Relaxed structures from a DFT study of CHCHCH adsorbed on Rh(100)

They can include metastable forms and reference structures, such as a clean host or a free molecule. Learned potentials proposed many of the starting structures, and made any amorphous part.

A slab (C3H3Rh80), relaxed in rev-vdW-DF2 with the first 48 atoms held:
86
Lattice="10.7803 0 0 0 10.7803 0 0 0 25" pbc="T T F"
Rh 0 0 6
Rh 2.695 0 6
Rh 5.39 0 6
Rh 8.085 0 6
Rh 0 2.695 6
Rh 2.695 2.695 6
Rh 5.39 2.695 6
Rh 8.085 2.695 6
Rh 0 5.39 6
Rh 2.695 5.39 6
Rh 5.39 5.39 6
Rh 8.085 5.39 6
Rh 0 8.085 6
Rh 2.695 8.085 6
Rh 5.39 8.085 6
Rh 8.085 8.085 6
Rh 1.347 1.347 7.906
Rh 4.043 1.347 7.906
Rh 6.738 1.347 7.906
Rh 9.433 1.347 7.906
Rh 1.347 4.043 7.906
Rh 4.043 4.043 7.906
Rh 6.738 4.043 7.906
Rh 9.433 4.043 7.906
Rh 1.347 6.738 7.906
Rh 4.043 6.738 7.906
Rh 6.738 6.738 7.906
Rh 9.433 6.738 7.906
Rh 1.347 9.433 7.906
Rh 4.043 9.433 7.906
Rh 6.738 9.433 7.906
Rh 9.433 9.433 7.906
Rh 0 0 9.811
Rh 2.695 0 9.811
Rh 5.39 0 9.811
Rh 8.085 0 9.811
Rh 0 2.695 9.811
Rh 2.695 2.695 9.811
Rh 5.39 2.695 9.811
Rh 8.085 2.695 9.811
Rh 0 5.39 9.811
Rh 2.695 5.39 9.811
Rh 5.39 5.39 9.811
Rh 8.085 5.39 9.811
Rh 0 8.085 9.811
Rh 2.695 8.085 9.811
Rh 5.39 8.085 9.811
Rh 8.085 8.085 9.811
Rh 1.344 1.347 11.724
Rh 4.043 1.348 11.727
Rh 6.742 1.348 11.724
Rh 9.433 1.347 11.727
Rh 4.044 4.039 11.734
Rh 6.74 4.041 11.726
Rh 9.434 4.047 11.736
Rh 1.353 4.055 11.74
Rh 1.341 6.738 11.732
Rh 4.038 6.738 11.745
Rh 6.733 6.737 11.738
Rh 9.425 6.738 11.74
Rh 1.354 9.419 11.742
Rh 4.044 9.437 11.734
Rh 6.741 9.435 11.726
Rh 9.435 9.428 11.737
Rh 2.692 0.02 13.545
Rh 5.401 0.011 13.545
Rh 2.692 2.675 13.545
Rh 5.401 2.685 13.546
Rh 0.003 0.001 13.554
Rh 8.084 0 13.553
Rh 0.003 2.693 13.554
Rh 8.084 2.695 13.553
Rh 2.66 5.37 13.643
Rh 5.389 5.38 13.632
Rh 8.068 5.387 13.556
Rh 10.771 5.389 13.557
Rh 2.659 8.106 13.646
Rh 5.392 8.097 13.631
Rh 8.069 8.088 13.556
Rh 10.771 8.085 13.557
C 4.064 5.483 15.154
C 4.071 8.006 15.154
C 3.594 6.747 15.628
H 4.025 8.859 15.847
H 4.018 4.634 15.85
H 2.958 6.748 16.526

A slab (C3H3Rh80), relaxed in rev-vdW-DF2 with the first 48 atoms held:
86
Lattice="10.7803 0 0 0 10.7803 0 0 0 25" pbc="T T F"
Rh 0 0 6
Rh 2.695 0 6
Rh 5.39 0 6
Rh 8.085 0 6
Rh 0 2.695 6
Rh 2.695 2.695 6
Rh 5.39 2.695 6
Rh 8.085 2.695 6
Rh 0 5.39 6
Rh 2.695 5.39 6
Rh 5.39 5.39 6
Rh 8.085 5.39 6
Rh 0 8.085 6
Rh 2.695 8.085 6
Rh 5.39 8.085 6
Rh 8.085 8.085 6
Rh 1.347 1.347 7.906
Rh 4.043 1.347 7.906
Rh 6.738 1.347 7.906
Rh 9.433 1.347 7.906
Rh 1.347 4.043 7.906
Rh 4.043 4.043 7.906
Rh 6.738 4.043 7.906
Rh 9.433 4.043 7.906
Rh 1.347 6.738 7.906
Rh 4.043 6.738 7.906
Rh 6.738 6.738 7.906
Rh 9.433 6.738 7.906
Rh 1.347 9.433 7.906
Rh 4.043 9.433 7.906
Rh 6.738 9.433 7.906
Rh 9.433 9.433 7.906
Rh 0 0 9.811
Rh 2.695 0 9.811
Rh 5.39 0 9.811
Rh 8.085 0 9.811
Rh 0 2.695 9.811
Rh 2.695 2.695 9.811
Rh 5.39 2.695 9.811
Rh 8.085 2.695 9.811
Rh 0 5.39 9.811
Rh 2.695 5.39 9.811
Rh 5.39 5.39 9.811
Rh 8.085 5.39 9.811
Rh 0 8.085 9.811
Rh 2.695 8.085 9.811
Rh 5.39 8.085 9.811
Rh 8.085 8.085 9.811
Rh 1.334 1.341 11.741
Rh 6.751 1.341 11.741
Rh 4.043 1.351 11.724
Rh 9.433 1.354 11.734
Rh 1.343 4.041 11.737
Rh 4.043 4.042 11.726
Rh 6.742 4.041 11.737
Rh 9.433 4.051 11.741
Rh 1.35 6.734 11.726
Rh 4.043 6.733 11.723
Rh 6.736 6.734 11.726
Rh 9.433 6.743 11.738
Rh 1.352 9.431 11.734
Rh 4.043 9.432 11.727
Rh 6.733 9.431 11.734
Rh 9.433 9.437 11.746
Rh 2.715 0.003 13.545
Rh 5.37 0.003 13.545
Rh 2.706 8.074 13.545
Rh 5.379 8.074 13.545
Rh 0.021 0.034 13.644
Rh 8.064 0.033 13.644
Rh 0.001 2.704 13.557
Rh 2.697 2.692 13.553
Rh 5.388 2.692 13.553
Rh 8.084 2.704 13.557
Rh 0.004 5.407 13.556
Rh 2.696 5.391 13.552
Rh 5.39 5.391 13.552
Rh 8.082 5.407 13.556
Rh 0.012 8.085 13.631
Rh 8.074 8.085 13.631
C 8.172 9.406 15.157
C 10.695 9.405 15.157
C 9.434 9.873 15.635
H 0.766 9.45 15.851
H 7.321 9.451 15.852
H 9.434 10.506 16.536
